Computed values

formula, space group, system, theory, remark, result
BaCr2As2, I4/mmm, "(101) surface, 7.6 Å film", GGA-PBEsol, not the ground state, nearest-neighbor distance averaged over all atoms 2.573 Å; slab thickness between the outermost nuclei 6.495 Å; shortest nearest-neighbor distance 2.390 Å
graphite (C), P63/mmc, "sheet, 5 layers", r²SCAN+rVV10, -, nearest-neighbor distance averaged over all atoms 1.418 Å; thickness excluding van der Waals radii 13.41 Å; average spacing between neighboring layers 3.352 Å
monoclinic Nb2AsP(010), Pc, 9.6 Å thick, GGA-PBEsol, -, nearest-neighbor distance averaged over all atoms 2.495 Å; slab thickness between the outermost nuclei 8.696 Å; shortest nearest-neighbor distance 2.384 Å
trigonal Al3PAs2(11-20), P3m1, 4.0 Å thick, GGA-PBE, -, nearest-neighbor distance averaged over all atoms 2.367 Å; slab thickness between the outermost nuclei 2.554 Å; shortest nearest-neighbor distance 2.306 Å
orthorhombic In2TeS(100), Pmn21, 6.4 Å thick, GGA-PBE, -, nearest-neighbor distance averaged over all atoms 2.633 Å; slab thickness between the outermost nuclei 5.431 Å; shortest nearest-neighbor distance 2.402 Å
monoclinic MoW2Nb2(100), C2/m, 12.9 Å thick, LDA, -, nearest-neighbor distance averaged over all atoms 2.620 Å; slab thickness between the outermost nuclei 11.30 Å; shortest nearest-neighbor distance 2.523 Å
TaNbTe8, P422, "(100) surface, 13.0 Å film", GGA-PBEsol, -, nearest-neighbor distance averaged over all atoms 2.867 Å; slab thickness between the outermost nuclei 10.74 Å; shortest nearest-neighbor distance 2.844 Å
trigonal silver indium selenide(11-20), P3m1, 6.4 Å thick, GGA-PBEsol, -, nearest-neighbor distance averaged over all atoms 2.546 Å; slab thickness between the outermost nuclei 5.025 Å; shortest nearest-neighbor distance 2.479 Å
ilmenite cadmium metastannate(0001), R-3, 15.0 Å thick, GGA-PBEsol, -, nearest-neighbor distance averaged over all atoms 2.083 Å; slab thickness between the outermost nuclei 12.89 Å; shortest nearest-neighbor distance 2.037 Å
zinc blende copper(I) chloride(110), F-43m, 7.7 Å thick, GGA-PBE, -, nearest-neighbor distance averaged over all atoms 2.226 Å; slab thickness between the outermost nuclei 6.422 Å; shortest nearest-neighbor distance 2.208 Å
tetragonal Al4Ba(100), I4/mmm, 9.1 Å thick, GGA-PBE, -, nearest-neighbor distance averaged over all atoms 2.862 Å; slab thickness between the outermost nuclei 7.107 Å; shortest nearest-neighbor distance 2.673 Å
zinc blende gallium antimonide(110), F-43m, 8.8 Å thick, GGA-PBE, -, nearest-neighbor distance averaged over all atoms 2.678 Å; slab thickness between the outermost nuclei 7.167 Å; shortest nearest-neighbor distance 2.665 Å